crystal; space group; system; theory; remark; result
rubidium lanthanum indium iodide (RbLaIn4I8); I-4; -; r2SCAN+rVV10; -; "shear modulus 6.4 GPa; Young's modulus 17 GPa"
chalcopyrite CuGaSe2; -; -; DFT-r2SCAN; -; net moment 0.00 μB per atom
LiDy4MgHfTaO12; P-1; -; r2SCAN+rVV10; 4f moments left out; net moment 0.00 μB per atom
Zr4CoNi intermetallic; I422; -; DFT-r2SCAN; -; "shear modulus 24 GPa; Young's modulus 68 GPa"
Ba6Gd2Te3O18; I4/mmm; -; harmonic phonons (r2SCAN, with PBEsol's Born charges); -; "lowest optical phonon at Γ (negative if imaginary) by r2SCAN 48 cm⁻¹; highest phonon at Γ without the LO shift by r2SCAN 753 cm⁻¹; lowest phonon among the waves that double the cell (negative if imaginary) by r2SCAN 18 cm⁻¹; most imaginary phonon (negative, or 0 if there is none) by r2SCAN 0 cm⁻¹; top of the phonon spectrum by r2SCAN 753 cm⁻¹; mean phonon frequency by r2SCAN 302 cm⁻¹"
Cs2Li2HfO4; P42/mcm; -; DFT-HSE06; -; "computed least direct gap 5.50 eV; computed band gap with spin-orbit coupling 5.38 eV; density 4.98 g/cm³; energy above competing phases 200 meV/atom"
chalcopyrite CuAlS2; -; -; DFT-r2SCAN; -; energy of formation -0.97 eV per atom
SbAsSe3; P3m1; (01-13) surface; r2SCAN+rVV10; -; surface energy 0.27 J/m²
Lu2CdS4 thiospinel; -; -; r2SCAN+rVV10 with independent particles and HSE06's gap; -; "spread of the onset of absorption between polarisations 0.00 eV; electronic permittivity by independent particles 5.61; limiting solar efficiency of a film 500 nm thick 11.8 %; absorption coefficient at 589 nm 0.00 per μm"
AlB3O6; P63/m; -; DFT-r2SCAN; -; volume 10.4 Å³ per atom
(CF4)(SF4); Cmc21; -; r2SCAN+rVV10, harmonic; relaxed again into space group P2_1, with a volume 15% smaller than its try's; "lowest optical phonon at Γ (negative if imaginary) by r2SCAN 20 cm⁻¹; highest phonon at Γ without the LO shift by r2SCAN 1279 cm⁻¹; lowest phonon among the waves that double the cell (negative if imaginary) by r2SCAN -38 cm⁻¹; most imaginary phonon (negative, or 0 if there is none) by r2SCAN -38 cm⁻¹; top of the phonon spectrum by r2SCAN 1281 cm⁻¹"
Mg2MnCu3Bi3 intermetallic; Imm2; -; DFT-r2SCAN; -; net moment 0.00 μB per atom